triclinic Al5InP3As3 (P1); PBE; energy of formation: -0.50 eV per atom
wurtzite GaN, neutral V_N defect, simulation box of 36 atoms; PBEsol (remark: doubtful); net spin moment of the cell: 0.408 μB; largest spin moment on one atom: 0.012 μB